Relaxed structures from a DFT study of these cases:
- a 2-atom Ni cluster on bare rutile TiO2(110)
- a single Ni adatom on bare rutile TiO2(110)
- a 3-atom Ni cluster on bare rutile TiO2(110)
- a 4-atom Ni cluster on bare rutile TiO2(110)
- a 5-atom Ni cluster on bare rutile TiO2(110)
- a 6-atom Ni cluster on bare rutile TiO2(110)

They can include metastable forms and reference structures, such as a clean host or a free molecule. Learned potentials proposed many of the starting structures, and made any amorphous part.

A slab (H12Ni3O78Ti36, net moment 2 μB), relaxed in r2SCAN+rVV10 with the first 54 atoms held:
129
Lattice="10.9719 0 0 3.3121 10.4601 0 0 0 28.6" pbc="T T F"
H 0.693 0.504 2
H 3.074 2.247 2
H 5.455 3.991 2
H 7.836 5.734 2
H 10.216 7.477 2
H 12.597 9.221 2
H 6.2 1.511 2.433
O 2.484 1.582 2.391
O 4.865 3.325 2.391
H 8.581 3.255 2.433
H 10.962 4.998 2.433
O 7.245 5.068 2.391
H 2.371 6.741 2.433
O 9.626 6.812 2.391
H 4.751 8.485 2.433
O 12.007 8.555 2.391
H 7.132 10.228 2.433
O 3.415 10.298 2.391
O 6.676 0.872 3.001
O 9.057 2.615 3.001
O 11.438 4.358 3.001
O 2.846 6.102 3.001
O 5.227 7.845 3.001
O 7.608 9.588 3.001
Ti 0 0 4.27
Ti 5.486 0 4.27
O 9.032 0.152 4.27
O 4.321 1.591 4.27
Ti 2.381 1.743 4.27
Ti 7.867 1.743 4.27
O 11.413 1.895 4.27
O 6.701 3.335 4.27
Ti 4.761 3.487 4.27
Ti 10.247 3.487 4.27
O 2.821 3.639 4.27
O 9.082 5.078 4.27
Ti 1.656 5.23 4.27
Ti 7.142 5.23 4.27
O 5.202 5.382 4.27
O 11.463 6.822 4.27
Ti 4.037 6.973 4.27
Ti 9.523 6.973 4.27
O 7.583 7.125 4.27
O 2.871 8.565 4.27
Ti 6.417 8.717 4.27
Ti 11.903 8.717 4.27
O 9.964 8.869 4.27
O 5.252 10.308 4.27
O 6.676 0.872 5.538
O 9.057 2.615 5.538
O 11.438 4.358 5.538
O 2.846 6.102 5.538
O 5.227 7.845 5.538
O 7.608 9.588 5.538
O 2.408 1.718 6.293
O 4.793 3.463 6.302
O 7.171 5.204 6.302
O 9.554 6.951 6.292
O 11.951 8.713 6.302
O 3.319 10.425 6.303
Ti 3.562 2.59 7.439
Ti 8.376 6.114 7.439
Ti 1.151 0.822 7.464
O 11.022 2.449 7.526
O 2.431 4.171 7.515
Ti 5.975 4.345 7.461
O 4.821 5.913 7.516
O 7.204 7.665 7.515
Ti 10.789 7.88 7.463
O 9.564 9.416 7.526
O 8.638 0.701 7.558
O 4.743 1.02 7.573
O 7.126 2.766 7.569
O 9.509 4.511 7.572
Ti 2.868 6.072 7.645
O 11.892 6.244 7.573
Ti 5.261 7.823 7.646
O 3.306 7.982 7.585
Ti 13.128 9.56 7.618
O 5.684 9.732 7.573
Ti 6.701 0.854 7.661
Ti 9.078 2.594 7.661
Ti 11.445 4.348 7.652
Ti 7.627 9.586 7.65
O 0.036 0.045 8.815
O 2.402 1.766 8.828
O 4.776 3.487 8.847
O 7.151 5.226 8.848
O 9.509 6.969 8.828
O 11.863 8.706 8.814
O 6.696 0.854 9.538
O 9.079 2.599 9.538
O 11.488 4.31 9.539
O 2.917 5.986 9.513
O 5.328 7.75 9.513
O 7.65 9.533 9.539
O 2.907 8.526 10.415
Ti 2.406 1.741 10.61
Ti 4.78 3.472 10.633
Ti 7.163 5.215 10.633
Ti 9.529 6.958 10.611
Ti 11.964 8.618 10.771
Ti 3.402 10.379 10.774
O 11.396 6.756 10.892
Ti 4.056 6.957 10.852
O 5.349 10.36 10.886
O 9.08 0.1 10.953
O 4.345 1.622 10.953
Ti 7.862 1.759 10.959
O 11.497 1.842 10.966
O 6.692 3.359 10.989
Ti 10.258 3.428 11.01
O 2.897 3.604 11.027
Ti 1.64 5.134 10.963
O 9.058 5.071 10.953
O 5.238 5.345 11.003
O 7.605 7.051 11.026
Ti 6.524 8.711 10.962
O 9.998 8.781 10.963
Ti 8.86 10.439 11.008
O 6.769 0.802 12.091
O 9.104 2.515 12.091
O 11.453 4.326 12.08
O 2.76 6.236 12.069
O 5.134 7.981 12.068
O 7.644 9.573 12.08
Ni 12.999 7.835 12.777
Ni 3.825 9.151 12.778
Ni 12.656 10.188 12.836

A slab (H12Ni3O78Ti36, net moment 2 μB), relaxed in r2SCAN+rVV10 with the first 54 atoms held:
129
Lattice="10.9719 0 0 3.3121 10.4601 0 0 0 28.6" pbc="T T F"
H 0.693 0.504 2
H 3.074 2.247 2
H 5.455 3.991 2
H 7.836 5.734 2
H 10.216 7.477 2
H 12.597 9.221 2
H 6.2 1.511 2.433
O 2.484 1.582 2.391
O 4.865 3.325 2.391
H 8.581 3.255 2.433
H 10.962 4.998 2.433
O 7.245 5.068 2.391
H 2.371 6.741 2.433
O 9.626 6.812 2.391
H 4.751 8.485 2.433
O 12.007 8.555 2.391
H 7.132 10.228 2.433
O 3.415 10.298 2.391
O 6.676 0.872 3.001
O 9.057 2.615 3.001
O 11.438 4.358 3.001
O 2.846 6.102 3.001
O 5.227 7.845 3.001
O 7.608 9.588 3.001
Ti 0 0 4.27
Ti 5.486 0 4.27
O 9.032 0.152 4.27
O 4.321 1.591 4.27
Ti 2.381 1.743 4.27
Ti 7.867 1.743 4.27
O 11.413 1.895 4.27
O 6.701 3.335 4.27
Ti 4.761 3.487 4.27
Ti 10.247 3.487 4.27
O 2.821 3.639 4.27
O 9.082 5.078 4.27
Ti 1.656 5.23 4.27
Ti 7.142 5.23 4.27
O 5.202 5.382 4.27
O 11.463 6.822 4.27
Ti 4.037 6.973 4.27
Ti 9.523 6.973 4.27
O 7.583 7.125 4.27
O 2.871 8.565 4.27
Ti 6.417 8.717 4.27
Ti 11.903 8.717 4.27
O 9.964 8.869 4.27
O 5.252 10.308 4.27
O 6.676 0.872 5.538
O 9.057 2.615 5.538
O 11.438 4.358 5.538
O 2.846 6.102 5.538
O 5.227 7.845 5.538
O 7.608 9.588 5.538
O 2.402 1.733 6.302
O 4.778 3.474 6.308
O 7.154 5.213 6.295
O 9.56 6.974 6.295
O 11.925 8.707 6.309
O 3.324 10.442 6.301
Ti 1.188 0.827 7.435
Ti 8.385 6.105 7.414
O 11.019 2.441 7.548
Ti 3.581 2.598 7.465
O 2.431 4.178 7.545
Ti 5.987 4.337 7.467
O 9.505 4.514 7.548
O 4.814 5.924 7.542
O 7.192 7.672 7.536
Ti 10.777 7.864 7.539
Ti 13.08 9.54 7.542
O 8.64 0.707 7.558
O 4.737 1.029 7.556
Ti 9.088 2.595 7.642
O 7.119 2.776 7.553
O 11.886 6.251 7.575
Ti 5.253 7.822 7.642
O 3.303 7.997 7.57
O 9.567 9.418 7.564
O 5.673 9.742 7.558
Ti 6.69 0.861 7.676
Ti 11.454 4.349 7.679
Ti 2.87 6.083 7.676
Ti 7.626 9.577 7.679
O 0.036 0.011 8.83
O 7.15 5.22 8.84
O 9.506 6.946 8.804
O 11.928 8.717 8.839
O 2.403 1.743 8.851
O 4.775 3.48 8.852
O 6.671 0.888 9.531
O 9.065 2.625 9.523
O 11.467 4.329 9.54
O 2.887 6.054 9.531
O 5.268 7.812 9.524
O 7.616 9.588 9.54
Ti 0.034 0.001 10.628
Ti 2.401 1.736 10.638
Ti 4.773 3.473 10.642
Ti 7.161 5.221 10.626
Ti 9.512 6.943 10.598
Ti 11.856 8.658 10.847
O 9.13 0.195 10.894
Ti 7.914 1.81 10.929
O 11.375 6.769 10.859
Ti 4.138 6.967 10.93
O 2.965 8.614 10.89
O 9.91 8.769 10.865
O 4.337 1.627 11.001
O 11.492 1.873 10.975
O 6.678 3.353 10.993
Ti 10.291 3.488 11.013
O 2.883 3.612 11.007
O 9.042 5.077 10.955
Ti 1.678 5.221 11
O 5.236 5.322 11
O 7.594 7.055 10.963
Ti 6.455 8.727 11.013
O 5.279 10.358 10.968
Ti 8.82 10.452 11
O 6.834 0.72 12.094
O 9.08 2.605 12.071
O 11.461 4.37 12.087
O 2.772 6.268 12.094
O 5.245 7.841 12.071
O 7.647 9.579 12.087
Ni 13.174 8.085 12.677
Ni 11.707 10.087 12.679
Ni 11.761 8.586 14.307

A slab (H12Ni3O78Ti36, net moment 2 μB), relaxed in r2SCAN+rVV10 with the first 54 atoms held:
129
Lattice="10.9719 0 0 3.3121 10.4601 0 0 0 28.6" pbc="T T F"
H 0.693 0.504 2
H 3.074 2.247 2
H 5.455 3.991 2
H 7.836 5.734 2
H 10.216 7.477 2
H 12.597 9.221 2
H 6.2 1.511 2.433
O 2.484 1.582 2.391
O 4.865 3.325 2.391
H 8.581 3.255 2.433
H 10.962 4.998 2.433
O 7.245 5.068 2.391
H 2.371 6.741 2.433
O 9.626 6.812 2.391
H 4.751 8.485 2.433
O 12.007 8.555 2.391
H 7.132 10.228 2.433
O 3.415 10.298 2.391
O 6.676 0.872 3.001
O 9.057 2.615 3.001
O 11.438 4.358 3.001
O 2.846 6.102 3.001
O 5.227 7.845 3.001
O 7.608 9.588 3.001
Ti 0 0 4.27
Ti 5.486 0 4.27
O 9.032 0.152 4.27
O 4.321 1.591 4.27
Ti 2.381 1.743 4.27
Ti 7.867 1.743 4.27
O 11.413 1.895 4.27
O 6.701 3.335 4.27
Ti 4.761 3.487 4.27
Ti 10.247 3.487 4.27
O 2.821 3.639 4.27
O 9.082 5.078 4.27
Ti 1.656 5.23 4.27
Ti 7.142 5.23 4.27
O 5.202 5.382 4.27
O 11.463 6.822 4.27
Ti 4.037 6.973 4.27
Ti 9.523 6.973 4.27
O 7.583 7.125 4.27
O 2.871 8.565 4.27
Ti 6.417 8.717 4.27
Ti 11.903 8.717 4.27
O 9.964 8.869 4.27
O 5.252 10.308 4.27
O 6.676 0.872 5.538
O 9.057 2.615 5.538
O 11.438 4.358 5.538
O 2.846 6.102 5.538
O 5.227 7.845 5.538
O 7.608 9.588 5.538
O 2.417 1.744 6.295
O 4.782 3.476 6.309
O 7.153 5.212 6.301
O 9.544 6.963 6.301
O 11.921 8.704 6.309
O 3.325 10.443 6.295
Ti 1.239 0.885 7.414
Ti 8.321 6.071 7.43
O 8.645 0.693 7.54
O 11.022 2.442 7.536
Ti 3.634 2.639 7.538
Ti 5.93 4.32 7.545
O 7.19 7.67 7.545
Ti 10.723 7.829 7.466
O 9.572 9.408 7.545
Ti 13.118 9.584 7.465
O 5.675 9.744 7.548
O 4.743 1.02 7.576
Ti 9.074 2.607 7.642
O 7.132 2.767 7.571
O 2.424 4.187 7.564
O 9.503 4.512 7.559
O 4.81 5.937 7.558
O 11.878 6.259 7.557
Ti 5.244 7.837 7.642
O 3.29 8.005 7.553
Ti 6.695 0.857 7.678
Ti 11.454 4.348 7.676
Ti 2.858 6.096 7.678
Ti 7.624 9.579 7.676
O 2.363 1.715 8.803
O 4.786 3.487 8.839
O 7.177 5.24 8.828
O 3.319 10.449 8.839
O 9.545 6.973 8.85
O 11.917 8.71 8.851
O 6.718 0.825 9.53
O 9.097 2.582 9.524
O 11.444 4.359 9.541
O 2.841 6.118 9.53
O 5.235 7.855 9.524
O 7.637 9.557 9.54
Ti 2.372 1.712 10.597
Ti 7.177 5.232 10.626
Ti 9.544 6.965 10.637
Ti 11.914 8.701 10.641
Ti 3.331 10.45 10.625
O 4.232 1.537 10.855
Ti 7.967 1.734 10.932
Ti 4.717 3.429 10.854
O 6.794 3.383 10.893
O 2.768 3.538 10.862
O 5.3 5.422 10.898
Ti 4.082 7.039 10.932
O 9.064 0.091 10.999
O 11.423 1.824 10.963
Ti 10.284 3.493 11.011
O 9.107 5.127 10.968
Ti 1.674 5.218 10.999
O 11.478 6.855 10.999
O 7.661 7.101 10.975
O 2.847 8.581 10.992
Ti 6.458 8.716 11.009
O 10.024 8.84 11.005
O 5.212 10.306 10.954
Ti 8.815 10.449 10.999
O 6.6 1.036 12.093
O 9.073 2.61 12.071
O 11.477 4.346 12.087
O 3 5.952 12.094
O 5.249 7.834 12.071
O 7.631 9.595 12.085
Ni 6.021 2.847 12.682
Ni 4.549 4.849 12.683
Ni 4.557 3.314 14.279

A slab (H12Ni3O78Ti36, net moment 2.1 μB), relaxed in PBEsol with the first 54 atoms held:
129
Lattice="10.9719 0 0 3.3121 10.4601 0 0 0 28.6" pbc="T T F"
H 0.693 0.504 2
H 3.074 2.247 2
H 5.455 3.991 2
H 7.836 5.734 2
H 10.216 7.477 2
H 12.597 9.221 2
H 6.2 1.511 2.433
O 2.484 1.582 2.391
O 4.865 3.325 2.391
H 8.581 3.255 2.433
H 10.962 4.998 2.433
O 7.245 5.068 2.391
H 2.371 6.741 2.433
O 9.626 6.812 2.391
H 4.751 8.485 2.433
O 12.007 8.555 2.391
H 7.132 10.228 2.433
O 3.415 10.298 2.391
O 6.676 0.872 3.001
O 9.057 2.615 3.001
O 11.438 4.358 3.001
O 2.846 6.102 3.001
O 5.227 7.845 3.001
O 7.608 9.588 3.001
Ti 0 0 4.27
Ti 5.486 0 4.27
O 9.032 0.152 4.27
O 4.321 1.591 4.27
Ti 2.381 1.743 4.27
Ti 7.867 1.743 4.27
O 11.413 1.895 4.27
O 6.701 3.335 4.27
Ti 4.761 3.487 4.27
Ti 10.247 3.487 4.27
O 2.821 3.639 4.27
O 9.082 5.078 4.27
Ti 1.656 5.23 4.27
Ti 7.142 5.23 4.27
O 5.202 5.382 4.27
O 11.463 6.822 4.27
Ti 4.037 6.973 4.27
Ti 9.523 6.973 4.27
O 7.583 7.125 4.27
O 2.871 8.565 4.27
Ti 6.417 8.717 4.27
Ti 11.903 8.717 4.27
O 9.964 8.869 4.27
O 5.252 10.308 4.27
O 6.676 0.872 5.538
O 9.057 2.615 5.538
O 11.438 4.358 5.538
O 2.846 6.102 5.538
O 5.227 7.845 5.538
O 7.608 9.588 5.538
O 2.413 1.743 6.308
O 4.789 3.475 6.308
O 7.147 5.208 6.299
O 9.544 6.963 6.3
O 11.921 8.71 6.31
O 3.332 10.452 6.307
Ti 1.238 0.89 7.438
Ti 8.316 6.061 7.435
Ti 3.648 2.626 7.526
O 2.426 4.192 7.543
Ti 10.72 7.826 7.457
O 3.28 8.003 7.538
Ti 13.12 9.584 7.464
O 5.679 9.753 7.546
O 8.645 0.696 7.552
O 4.743 1.019 7.585
O 11.024 2.44 7.551
O 7.125 2.759 7.578
Ti 5.931 4.337 7.551
O 9.514 4.512 7.552
O 4.813 5.943 7.561
Ti 2.852 6.083 7.615
O 11.884 6.261 7.552
O 7.179 7.666 7.558
Ti 5.238 7.852 7.645
O 9.57 9.409 7.553
Ti 6.7 0.855 7.681
Ti 9.062 2.61 7.673
Ti 11.455 4.335 7.666
Ti 7.625 9.57 7.687
O 2.376 1.736 8.848
O 4.757 3.499 8.835
O 7.204 5.204 8.815
O 9.547 6.971 8.835
O 11.916 8.714 8.852
O 3.326 10.445 8.851
O 6.717 0.824 9.546
O 9.091 2.592 9.538
O 11.473 4.342 9.538
O 2.846 6.096 9.515
O 5.189 7.911 9.523
O 7.613 9.547 9.548
Ti 2.401 1.673 10.64
Ti 7.237 5.195 10.642
Ti 9.544 6.969 10.617
Ti 11.891 8.715 10.637
Ti 3.324 10.451 10.635
O 5.308 5.453 10.702
Ti 4.747 3.47 10.825
Ti 3.962 7.01 10.821
O 4.288 1.57 10.896
O 6.768 3.35 10.944
O 9.131 5.118 10.946
O 7.667 7.087 10.943
O 9.076 0.086 11.012
Ti 7.896 1.692 10.994
O 11.43 1.813 10.975
Ti 10.248 3.425 11.01
Ti 12.549 5.194 10.987
O 11.467 6.861 10.985
O 2.845 8.577 11.002
Ti 6.442 8.692 11.013
O 10.015 8.829 10.992
O 5.21 10.292 11.023
Ti 8.801 10.452 11.012
O 2.742 3.496 11.097
O 6.625 0.945 12.098
O 9.06 2.599 12.09
O 11.414 4.353 12.093
O 2.902 6.016 12.068
O 5.306 7.677 12.095
O 7.612 9.568 12.083
Ni 5.544 5.836 12.6
Ni 3.771 4.397 12.673
Ni 5.97 3.535 12.778

A slab (H12Ni3O78Ti36, net moment 2 μB), relaxed in rev-vdW-DF2 with the first 54 atoms held:
129
Lattice="10.9719 0 0 3.3121 10.4601 0 0 0 28.6" pbc="T T F"
H 0.693 0.504 2
H 3.074 2.247 2
H 5.455 3.991 2
H 7.836 5.734 2
H 10.216 7.477 2
H 12.597 9.221 2
H 6.2 1.511 2.433
O 2.484 1.582 2.391
O 4.865 3.325 2.391
H 8.581 3.255 2.433
H 10.962 4.998 2.433
O 7.245 5.068 2.391
H 2.371 6.741 2.433
O 9.626 6.812 2.391
H 4.751 8.485 2.433
O 12.007 8.555 2.391
H 7.132 10.228 2.433
O 3.415 10.298 2.391
O 6.676 0.872 3.001
O 9.057 2.615 3.001
O 11.438 4.358 3.001
O 2.846 6.102 3.001
O 5.227 7.845 3.001
O 7.608 9.588 3.001
Ti 0 0 4.27
Ti 5.486 0 4.27
O 9.032 0.152 4.27
O 4.321 1.591 4.27
Ti 2.381 1.743 4.27
Ti 7.867 1.743 4.27
O 11.413 1.895 4.27
O 6.701 3.335 4.27
Ti 4.761 3.487 4.27
Ti 10.247 3.487 4.27
O 2.821 3.639 4.27
O 9.082 5.078 4.27
Ti 1.656 5.23 4.27
Ti 7.142 5.23 4.27
O 5.202 5.382 4.27
O 11.463 6.822 4.27
Ti 4.037 6.973 4.27
Ti 9.523 6.973 4.27
O 7.583 7.125 4.27
O 2.871 8.565 4.27
Ti 6.417 8.717 4.27
Ti 11.903 8.717 4.27
O 9.964 8.869 4.27
O 5.252 10.308 4.27
O 6.676 0.872 5.538
O 9.057 2.615 5.538
O 11.438 4.358 5.538
O 2.846 6.102 5.538
O 5.227 7.845 5.538
O 7.608 9.588 5.538
O 2.415 1.747 6.319
O 4.786 3.474 6.327
O 7.144 5.208 6.311
O 9.544 6.967 6.311
O 11.919 8.712 6.323
O 3.329 10.452 6.317
Ti 1.239 0.897 7.446
Ti 8.31 6.063 7.442
Ti 10.715 7.835 7.481
Ti 13.117 9.59 7.486
O 8.643 0.697 7.575
O 4.743 1.019 7.608
O 11.024 2.443 7.572
Ti 3.648 2.637 7.567
O 7.126 2.762 7.603
O 2.423 4.193 7.572
Ti 5.925 4.326 7.586
O 9.509 4.513 7.574
O 4.809 5.943 7.578
Ti 2.852 6.09 7.627
O 11.884 6.262 7.572
O 7.18 7.668 7.58
O 3.282 8.004 7.559
O 9.569 9.41 7.578
O 5.676 9.748 7.569
Ti 6.694 0.858 7.718
Ti 9.066 2.611 7.706
Ti 11.449 4.346 7.699
Ti 5.237 7.851 7.672
Ti 7.618 9.576 7.727
O 7.199 5.214 8.844
O 2.38 1.717 8.87
O 4.762 3.498 8.881
O 9.55 6.971 8.869
O 11.918 8.713 8.887
O 3.324 10.444 8.884
O 2.842 6.117 9.549
O 6.71 0.827 9.586
O 9.094 2.593 9.576
O 11.452 4.355 9.573
O 5.189 7.9 9.562
O 7.609 9.562 9.59
Ti 2.408 1.679 10.67
Ti 7.244 5.179 10.669
Ti 9.54 6.976 10.659
Ti 11.889 8.722 10.682
Ti 3.324 10.454 10.675
O 5.303 5.452 10.789
Ti 4.721 3.512 10.943
Ti 3.959 7.009 10.868
O 4.281 1.581 10.971
Ti 7.89 1.707 11.045
O 11.435 1.82 11.025
O 6.763 3.353 10.97
O 2.735 3.52 11.036
O 9.131 5.118 10.997
Ti 12.557 5.2 11.027
O 11.468 6.864 11.039
O 7.66 7.087 10.985
O 10.009 8.837 11.043
Ti 5.482 0.001 11.078
O 9.07 0.095 11.057
Ti 10.256 3.429 11.074
O 2.845 8.579 11.06
Ti 6.436 8.687 11.077
O 5.208 10.287 11.062
O 2.922 5.981 12.124
O 6.623 0.957 12.168
O 9.055 2.606 12.157
O 11.432 4.348 12.158
O 5.299 7.685 12.163
O 7.611 9.567 12.157
Ni 5.6 5.828 12.713
Ni 5.965 3.488 12.902
Ni 3.817 4.432 12.918

A slab (H12Ni3O78Ti36, net moment 2 μB), relaxed in PBEsol with the first 54 atoms held:
129
Lattice="10.9719 0 0 3.3121 10.4601 0 0 0 28.6" pbc="T T F"
H 0.693 0.504 2
H 3.074 2.247 2
H 5.455 3.991 2
H 7.836 5.734 2
H 10.216 7.477 2
H 12.597 9.221 2
H 6.2 1.511 2.433
O 2.484 1.582 2.391
O 4.865 3.325 2.391
H 8.581 3.255 2.433
H 10.962 4.998 2.433
O 7.245 5.068 2.391
H 2.371 6.741 2.433
O 9.626 6.812 2.391
H 4.751 8.485 2.433
O 12.007 8.555 2.391
H 7.132 10.228 2.433
O 3.415 10.298 2.391
O 6.676 0.872 3.001
O 9.057 2.615 3.001
O 11.438 4.358 3.001
O 2.846 6.102 3.001
O 5.227 7.845 3.001
O 7.608 9.588 3.001
Ti 0 0 4.27
Ti 5.486 0 4.27
O 9.032 0.152 4.27
O 4.321 1.591 4.27
Ti 2.381 1.743 4.27
Ti 7.867 1.743 4.27
O 11.413 1.895 4.27
O 6.701 3.335 4.27
Ti 4.761 3.487 4.27
Ti 10.247 3.487 4.27
O 2.821 3.639 4.27
O 9.082 5.078 4.27
Ti 1.656 5.23 4.27
Ti 7.142 5.23 4.27
O 5.202 5.382 4.27
O 11.463 6.822 4.27
Ti 4.037 6.973 4.27
Ti 9.523 6.973 4.27
O 7.583 7.125 4.27
O 2.871 8.565 4.27
Ti 6.417 8.717 4.27
Ti 11.903 8.717 4.27
O 9.964 8.869 4.27
O 5.252 10.308 4.27
O 6.676 0.872 5.538
O 9.057 2.615 5.538
O 11.438 4.358 5.538
O 2.846 6.102 5.538
O 5.227 7.845 5.538
O 7.608 9.588 5.538
O 2.405 1.734 6.305
O 4.78 3.474 6.314
O 7.155 5.212 6.3
O 9.563 6.973 6.297
O 11.929 8.704 6.312
O 3.325 10.44 6.304
Ti 1.207 0.808 7.433
Ti 8.402 6.083 7.414
O 11.021 2.442 7.548
Ti 3.601 2.576 7.469
O 2.43 4.179 7.547
Ti 6.004 4.315 7.471
O 9.507 4.512 7.547
O 4.814 5.924 7.545
O 7.194 7.671 7.538
Ti 10.795 7.841 7.533
Ti 13.102 9.521 7.541
O 8.641 0.706 7.562
O 4.74 1.026 7.556
Ti 9.101 2.579 7.647
O 7.122 2.772 7.554
O 11.887 6.25 7.58
Ti 5.266 7.804 7.648
O 3.304 7.996 7.577
O 9.569 9.417 7.567
O 5.676 9.74 7.558
Ti 6.704 0.844 7.684
Ti 11.469 4.332 7.678
Ti 2.884 6.064 7.683
Ti 7.639 9.559 7.678
O 0.04 0.013 8.829
O 7.149 5.217 8.843
O 9.504 6.945 8.803
O 11.931 8.713 8.841
O 2.406 1.744 8.853
O 4.776 3.48 8.856
O 6.67 0.886 9.533
O 9.067 2.621 9.525
O 11.469 4.329 9.54
O 2.89 6.048 9.535
O 5.271 7.807 9.526
O 7.624 9.581 9.54
Ti 0.042 0.005 10.626
Ti 2.405 1.736 10.639
Ti 4.777 3.473 10.647
Ti 7.16 5.218 10.63
Ti 9.508 6.938 10.595
Ti 11.846 8.649 10.821
O 9.132 0.193 10.884
Ti 7.92 1.806 10.943
O 11.374 6.769 10.856
Ti 4.138 6.97 10.944
O 2.967 8.613 10.878
O 9.913 8.765 10.864
O 4.34 1.627 11.01
O 11.497 1.873 10.979
O 6.679 3.349 11.004
Ti 10.292 3.489 11.007
O 2.886 3.61 11.017
O 9.04 5.075 10.961
Ti 1.683 5.215 10.998
O 5.235 5.321 11.012
O 7.594 7.051 10.969
Ti 6.458 8.725 11.007
O 5.283 10.36 10.972
Ti 8.817 10.456 10.998
O 6.843 0.699 12.098
O 9.086 2.608 12.071
O 11.461 4.371 12.081
O 2.756 6.28 12.098
O 5.252 7.843 12.071
O 7.65 9.575 12.081
Ni 13.187 8.101 12.633
Ni 11.728 10.091 12.637
Ni 11.823 8.629 14.283

A slab (H12Ni3O78Ti36, net moment 2 μB), relaxed in rev-vdW-DF2 with the first 54 atoms held:
129
Lattice="10.9719 0 0 3.3121 10.4601 0 0 0 28.6" pbc="T T F"
H 0.693 0.504 2
H 3.074 2.247 2
H 5.455 3.991 2
H 7.836 5.734 2
H 10.216 7.477 2
H 12.597 9.221 2
H 6.2 1.511 2.433
O 2.484 1.582 2.391
O 4.865 3.325 2.391
H 8.581 3.255 2.433
H 10.962 4.998 2.433
O 7.245 5.068 2.391
H 2.371 6.741 2.433
O 9.626 6.812 2.391
H 4.751 8.485 2.433
O 12.007 8.555 2.391
H 7.132 10.228 2.433
O 3.415 10.298 2.391
O 6.676 0.872 3.001
O 9.057 2.615 3.001
O 11.438 4.358 3.001
O 2.846 6.102 3.001
O 5.227 7.845 3.001
O 7.608 9.588 3.001
Ti 0 0 4.27
Ti 5.486 0 4.27
O 9.032 0.152 4.27
O 4.321 1.591 4.27
Ti 2.381 1.743 4.27
Ti 7.867 1.743 4.27
O 11.413 1.895 4.27
O 6.701 3.335 4.27
Ti 4.761 3.487 4.27
Ti 10.247 3.487 4.27
O 2.821 3.639 4.27
O 9.082 5.078 4.27
Ti 1.656 5.23 4.27
Ti 7.142 5.23 4.27
O 5.202 5.382 4.27
O 11.463 6.822 4.27
Ti 4.037 6.973 4.27
Ti 9.523 6.973 4.27
O 7.583 7.125 4.27
O 2.871 8.565 4.27
Ti 6.417 8.717 4.27
Ti 11.903 8.717 4.27
O 9.964 8.869 4.27
O 5.252 10.308 4.27
O 6.676 0.872 5.538
O 9.057 2.615 5.538
O 11.438 4.358 5.538
O 2.846 6.102 5.538
O 5.227 7.845 5.538
O 7.608 9.588 5.538
O 2.404 1.732 6.319
O 4.78 3.473 6.327
O 7.155 5.211 6.313
O 9.562 6.976 6.314
O 11.925 8.707 6.329
O 3.322 10.44 6.32
Ti 8.372 6.125 7.435
Ti 1.174 0.848 7.454
Ti 3.568 2.618 7.489
Ti 5.973 4.357 7.491
O 8.641 0.707 7.582
O 4.738 1.028 7.586
O 11.019 2.441 7.572
O 7.12 2.775 7.58
O 2.43 4.179 7.572
O 9.505 4.513 7.575
O 4.814 5.924 7.567
O 11.886 6.251 7.601
O 7.193 7.672 7.561
Ti 10.765 7.884 7.563
O 3.303 7.997 7.594
O 9.567 9.418 7.589
Ti 13.066 9.56 7.566
O 5.673 9.742 7.586
Ti 6.68 0.876 7.712
Ti 9.077 2.61 7.678
Ti 11.443 4.363 7.714
Ti 2.859 6.099 7.712
Ti 5.243 7.837 7.678
Ti 7.615 9.592 7.714
O 9.508 6.944 8.839
O 0.038 0.01 8.865
O 2.403 1.743 8.888
O 4.775 3.48 8.891
O 7.15 5.22 8.878
O 11.927 8.719 8.883
O 6.673 0.889 9.574
O 9.063 2.622 9.567
O 11.465 4.33 9.583
O 2.887 6.06 9.574
O 5.262 7.812 9.568
O 7.614 9.589 9.583
Ti 9.511 6.941 10.639
Ti 0.035 0.002 10.668
Ti 2.401 1.736 10.682
Ti 4.773 3.472 10.688
Ti 7.159 5.22 10.671
O 11.379 6.771 10.906
O 2.958 8.613 10.946
Ti 11.855 8.658 10.893
O 9.913 8.773 10.911
O 9.127 0.189 10.951
Ti 7.916 1.808 10.994
O 11.49 1.875 11.031
O 9.042 5.076 11.008
Ti 4.136 6.968 10.994
O 7.593 7.057 11.015
O 5.28 10.357 11.025
O 4.337 1.626 11.058
O 6.678 3.35 11.053
Ti 10.292 3.489 11.07
O 2.881 3.613 11.063
Ti 1.681 5.219 11.054
O 5.232 5.324 11.059
Ti 6.456 8.726 11.07
Ti 8.818 10.455 11.055
O 9.081 2.61 12.14
O 5.249 7.841 12.14
O 6.833 0.713 12.164
O 11.459 4.377 12.153
O 2.764 6.269 12.163
O 7.652 9.574 12.153
Ni 13.169 8.088 12.752
Ni 11.707 10.082 12.754
Ni 11.769 8.593 14.407
